formula  system  method  remark  result
hydroxylated α-cristobalite SiO2(101) surface with a single-silanol density of 4.9 OH/nm²  etch step (*O)2SiF2 + CF2(g) → (*O)SiF2-CF2-*O (CF2 inserting into the Si-O back bond; once the site has reacted with 1 HF), 1.63 nm² surface cell  ωB97M-V//r²SCAN+rVV10  r2SCAN+rVV10 missed its lab check on barriers  activation barrier (from the adsorbed state) 0.79 eV; transition-state energy (relative to the separated reactants) 0.45 eV; reverse barrier 1.25 eV
hydrogen-passivated Si(100)-2×1 surface with one H bonded to each dimer Si atom  reaction Si-H* + Si2H6 → Si-SiH3* + SiH4 (ligand exchange on a hydrogen-ended surface), 1.18 nm² supercell  rev-vdW-DF2//r²SCAN+rVV10  not checked against measurements  activation barrier (from the adsorbed state) 2.12 eV; transition-state energy (relative to the separated reactants) 1.72 eV; reverse barrier (from the adsorbed products) 2.23 eV; overall barrier (largest rise from any state to a later one, desorption included) 2.12 eV